When InBiTeSe (R3m) (m/n superlattice, m = 1, n = 1) is calculated with PET-OMAD-S+D3(BJ) (machine-learned potential), the compression modulus is 44 GPa.
We ran DFT-PBEsol on NiPtAl₄ (P4/mmm) (m/n superlattice, m = 1, n = 1) and found that its compression modulus is 129 GPa.
We ran PET-OMat-S (machine-learned potential) on Rb₂SrCaP₂ (P4̄m2) and found that its compression modulus is 21 GPa.
When Hf₄Au₂AlIn (P4/mmm) (m/n superlattice, m = 1, n = 1) is calculated with PET-OMat-S (machine-learned potential), the compression modulus is 114 GPa.
We ran PET-OMat-S (machine-learned potential) on GdYIn₂Al₄ (P4/mmm) (m/n superlattice, m = 1, n = 1) and found that its compression modulus is 64 GPa.
We ran PET-OMat-S (machine-learned potential) on HfTiInGa (P4mm) and found that its compression modulus is 100 GPa.
When SrRhNiBiSb (Pma2) (m/n superlattice, m = 2, n = 2) is calculated with SevenNet-l3i5 (machine-learned potential), the compression modulus is 69 GPa.
When RhPtAg (P2/m) (m/n superlattice, m = 1, n = 1) is calculated with DFT-PBEsol, the compression modulus is 217 GPa.
When Co3Ru3Al5Ge (Cmm2) (1 + 1 superlattice) is calculated with MACE-MPA-0 (machine-learned potential), the compression modulus is 196 GPa.
We ran PET-OMat-S (machine-learned potential) on Ni₂BC (C2/m) (m/n superlattice, m = 2, n = 2) and found that its compression modulus is 216 GPa.
When Ca₂Mg₂TaNbN₆ (C2) (m/n superlattice, m = 1, n = 1) is calculated with PET-MAD-S 1.6 (machine-learned potential), the compression modulus is 131 GPa.
We ran DFT-r2SCAN on YBiO₃ (P3̄m1) (m/n superlattice, m = 2, n = 2) and found that its compression modulus is 141 GPa.
When BaCuGe₂ (Cmcm) is calculated with PET-MAD-S 1.6 (machine-learned potential), the compression modulus is 60 GPa.
When Ti₂TaMoCu₂ (P4mm) (m/n superlattice, m = 1, n = 1) is calculated with EAM (force field), the compression modulus is 125 GPa.
When PdPtB (Pmn2₁) (m/n superlattice, m = 1, n = 1) is calculated with DFT-r2SCAN, the compression modulus is 204 GPa.
When MgZnS₂ (P3m1) (m/n superlattice, m = 1, n = 1) is calculated with CHGNet 0.3.0 (machine-learned potential), the compression modulus is 52 GPa.